Simulation summary

Si–H bond cleavage in SiH(OH)2-H by HF2⁻ in aqueous solution, associative pathway, 3 additional explicit waters, etchant concentration 1 mol/L
functional: LC-ωPBE-D3(BJ)/SMD//B3LYP-D4
remark: this method missed its lab check; the change with temperature is unreliable
log10 of the reaction rate per bond in 1/s from the Eyring equation at 80 °C with 1 M etchant: 2.4

cubic Sc2O3 (Ia-3, #206), F–F complex (F_{O}–F_{O}), charge state 0
functional: r²SCAN
atoms-in-molecules (AIM) charge of one scandium atom 1.5 Å from the defect's center: 1.83 e
atoms-in-molecules (AIM) charge of one oxygen atom 2.3 Å from the defect's center: -1.40 e
atoms-in-molecules (AIM) charge of one scandium atom 2.5 Å from the defect's center: 2.10 e
atoms-in-molecules (AIM) charge of one oxygen atom 2.6 Å from the defect's center: -1.38 e
atoms-in-molecules (AIM) charge of one scandium atom 2.6 Å from the defect's center: 1.96 e
atoms-in-molecules (AIM) charge of one oxygen atom 2.9 Å from the defect's center: -1.34 e

Ir(111)-(2×2) with 0.25 ML of O in fcc sites, surface Ir atom (bonded to 9 Ir, and to C of the adsorbate; 1.2 Å below the adsorbate-free surface's top heavy atom) beside intact adsorbed CH3, 0.98 nm⁻² coverage
functional: RPBE ΔSCF on r2SCAN+rVV10 geometries
Ir 4f7/2 binding energy (referenced to the Fermi level, calibrated to one measured line): 60.37 eV
Ir 4f7/2 BE shift from the substrate signal: -0.44 eV

the reaction SiHCl3* → SiCl3* + H* on Si-terminated Mo3Si(110) precovered with 3.7 N(CH3)2 per nm², 1.35 nm² cell
functional: harmonic transition-state theory on optB88-vdW//rev-vdW-DF2
remark: the same calculation in rev-vdW-DF2 missed its lab check on clean surfaces' barriers; the layer rearranges into a higher form than its reference, and a lower one may exist; the search may have missed a lower arrangement of the layer; any barrier to entering the layer is left out; may be too fast, as any rise to the separated fragments isn't counted
log10 of the reactive sticking coefficient at 300 °C, neglecting site blocking by the layer: -4.7

Si2CN4 (Aea2, #41), S replacing N, 8b site, CN = 1 (C), d_avg = 1.21 Å
functional: G₀W₀@r2SCAN + r2SCAN relaxation energies
remark: the carriers may be the host's own; a charge may not be stable; the host's gap may be too narrow; not converged with the cell's size; not checked against measurements
ε(-1/-2) − E_v: 5.75 eV

alpha-Al2O3 (R-3c), C on O's site next to C on O's site, in its lowest form at each charge
functional: r²SCAN
remark: the supercell may bias an open shell's anisotropy; not checked against measurements
strain derivative of the defect formation energy, dE_f/dε, for biaxial tension in the (001) plane, q = +1, E_F at the VBM: -186 meV/%
dE_f/dε for uniaxial stress ∥ [100] (ε > 0 in tension, q = +1, E_F = E_VBM, min. over orientations): -75 meV/%
max ∂E_form/∂ε for [100] uniaxial stress, tension positive, maximum taken over orientations, charge state q = +1, ε_F = VBM: -54 meV/%

amorphous Ga-Zn oxide (Ga:Zn = 1:2), Zn atom (bonded to 4 O; 3.80 Å from the defect) at an O vacancy holding two H (charge +2; as one H on metal and a hydroxyl; the missing O was bonded to 1 Ga and 3 Zn; nearest metals Ga at 1.7 Å, Zn at 2.3 Å, Zn at 2.8 Å, Zn at 3.0 Å and Zn at 3.4 Å)
functional: HSE06 on r2SCAN geometries
remark: such values missed their lab check; a learned potential made the glass
⁶⁷Zn C_Q: -18.2 MHz

amorphous oxide of Ga and Zn in the atomic ratio 5:1, O atom (bonded to 2 Ga and 1 Zn; 3.21 Å from the defect) at an O vacancy (charge 0; the missing O was bonded to 3 Ga; nearest metals Ga at 1.3 Å, Ga at 1.4 Å, Ga at 3.0 Å, Ga at 3.2 Å and Ga at 3.5 Å)
functional: HSE06 on r2SCAN geometries
remark: such values missed their lab check; a learned potential made the glass; includes a lasting rearrangement of the glass; the sign means little, as η is near 1
¹⁷O quadrupolar coupling constant C_Q: 5.68 MHz